| crystal | symmetry | method | double refraction | optical refractive index | measured |
|---|---|---|---|---|---|
| orthorhombic thallium(I) bromide | - | r²SCAN, of the electrons alone | 0.144 | 2.318 | TlBr (Pm-3m): refractive index = 2.271 (n_infinity, electronic long-wavelength limit) |
| monoclinic ScSF | C2/m | r²SCAN, of the electrons alone | 0.374 | 2.204 | - |
| monoclinic BaGeP$_2$S$_6$ | P2$_1$ | r²SCAN, of the electrons alone, at long wavelengths | 0.286 | 2.325 | - |
| orthorhombic cesium copper selenide (CsCuSe$_4$) | P2$_1$2$_1$2$_1$ | r²SCAN, of the electrons alone, at long wavelengths | 1.042 | 2.713 | - |
| Ta2O3Cl4 | C2/m | r²SCAN, of the electrons alone | 0.210 | 1.945 | - |
| orthorhombic lanthanum sulfide iodide | Pmmn | r²SCAN, of the electrons alone, at long wavelengths | 0.197 | 2.059 | - |
| orthorhombic zirconium tetrachloride | Fdd2 | r²SCAN, of the electrons alone | 0.119 | 1.877 | - |
| beta-hafnium nitride bromide | R$\bar{3}$m | r²SCAN, of the electrons alone, at long wavelengths | 0.273 | 2.303 | - |
| rhombohedral strontium tin iodide (Sr$_2$SnI$_6$) | R$\bar{3}$m | r²SCAN, of the electrons alone | 0.227 | 2.050 | - |
| orthorhombic LaPS | Pnma | r²SCAN, of the electrons alone, at long wavelengths | 0.215 | 3.053 | - |
| trigonal TiP$_2$O$_6$F$_2$ | P$\bar{3}$m1 | r²SCAN, of the electrons alone | 0.249 | 1.786 | - |
| triclinic Tl$_2$SiSe$_3$ | P$\bar{1}$ | r²SCAN, of the electrons alone, at long wavelengths | 0.290 | 2.740 | - |
| tetragonal lithium copper aluminum antimonide (Li$_2$CuAlSb$_2$) | P$\bar{4}$m2 | HSE06, of the electrons alone, at long wavelengths | 0.084 | 3.700 | - |
| rhombohedral francium lanthanum oxide (FrLaO$_2$) | R3m | HSE06, of the electrons alone, at long wavelengths | 0.051 | 1.958 | - |
| monoclinic lead yttrium bismuth selenide (PbYBiSe$_4$) | P2/m | r²SCAN, of the electrons alone, at long wavelengths | 0.105 | 3.738 | - |
| orthorhombic Bi$_2$ZnO$_3$Cl$_2$ | Pnma | r²SCAN, of the electrons alone, at long wavelengths | 0.035 | 2.057 | - |
| orthorhombic potassium barium vanadium sulfide (K$_4$BaV$_2$S$_8$) | Ibam | r²SCAN, of the electrons alone, at long wavelengths | 0.071 | 2.112 | - |
| orthorhombic cesium hafnium phosphide (Cs$_2$HfP$_2$) | Ibam | r²SCAN, of the electrons alone, at long wavelengths | 0.725 | 2.345 | - |
| trigonal barium zincate | P3$_1$21 | r²SCAN, of the electrons alone, at long wavelengths | 0.012 | 1.971 | - |
| rhombohedral silver bismuth titanium oxide (AgBiTi$_2$O$_6$) | R3 | HSE06, of the electrons alone, at long wavelengths | 0.229 | 2.400 | - |
| monoclinic yttrium sesquichloride | C2/m | r²SCAN, of the electrons alone | 0.645 | 2.576 | - |
| cubic potassium silver bromide (K$_3$AgBr$_4$) | Pm$\bar{3}$m | r²SCAN, of the electrons alone, at long wavelengths | 0.000 | 1.758 | - |
| monoclinic sodium orthoantimonate | P2/c | r²SCAN, of the electrons alone, at long wavelengths | 0.128 | 1.736 | - |
| rhombohedral potassium cadmium phosphide (K$_4$CdP$_2$) | R$\bar{3}$m | r²SCAN, of the electrons alone, at long wavelengths | 0.388 | 2.112 | - |
| tetragonal bismuth arsenate | I4$_1$/a | HSE06, of the electrons alone, at long wavelengths | 0.038 | 2.164 | refractive index = 2.2 (tetrarooseveltite, scheelite type, at 589 nm, mean index) |
| tetragonal actinium oxychloride | P4/nmm | r²SCAN, of the electrons alone, at long wavelengths | 0.033 | 1.950 | - |
| cubic sodium oxide | Fm$\bar{3}$m | r²SCAN, of the electrons alone, at long wavelengths | 0.000 | 1.685 | - |
| cubic LiZrPdTl intermetallic | F$\bar{4}$3m | r²SCAN, of the electrons alone, at long wavelengths | 0.000 | 4.610 | - |
| hexagonal potassium niobium selenide (KNbSe$_2$) | P$\bar{6}$m2 | r²SCAN, of the electrons alone, at long wavelengths | 1.368 | 3.368 | - |
| orthorhombic rubidium silver selenide (RbAgSe) | Pnma | r²SCAN, of the electrons alone, at long wavelengths | 0.331 | 1.907 | - |
| cubic barium chloride | - | r²SCAN, of the electrons alone | 0.000 | 1.674 | BaCl2 (monoclinic): refractive index = 1.7361 (anisotropic crystal) |
| trigonal aluminum tantalate | P3$_1$21 | r²SCAN, of the electrons alone, at long wavelengths | 0.020 | 1.630 | - |